DFT results

Calculations on 2H-CuAlO2 (space group P63/mmc) (+2.4% uniaxial strain along [11-20], other dimensions held) with PBEsol+DMFT yield a largest screened d-shell local moment in the paramagnetic phase of 0.004 Bohr magnetons and a highest instantaneous on-site magnetic moment of the d electrons of 0.360 Bohr magnetons.
Calculations on Fe6GaGe (space group P4/mmm) (+3% equibiaxial strain in (001)) with TM yield a total magnetic moment per atom of 1.70 μB per atom.
With PET-MAD-S 1.6 (machine-learned potential), we obtain for InAl3SbAs3 (space group P3m1) (remark: without LO-TO splitting) a highest optical phonon frequency at Γ of 374 cm⁻¹.
Calculations on CdScAlSe2Te2 (space group C2) with DFT-PBEsol yield a volume of 30.0 Å³/atom.
With DFT (LDA), we obtain for Mg2Sc2Cu (space group I4/mmm) a softest optical mode frequency at q = 0 (negative if unstable) of 109.7 cm⁻¹.
With DFT-PBEsol, we obtain for Ag2CrSe2F (space group Pmmn) (NSP calculation) a density of electronic states g(E) within roughly 0.4 eV on either side of the Fermi level of 0.732 states/eV per atom and an energy difference ΔE relative to the ferromagnetically initialised solution of 883.3 meV per Cr atom.
With DFT-PBEsol, we obtain for FeCu2Ga3 (space group P4/mmm) a softest optical mode frequency at q = 0 (negative if unstable) of 88.34 cm⁻¹.
With r2SCAN+rVV10, we obtain for InScN2 (space group P-6m2) a volume of 14.0 Å³/atom.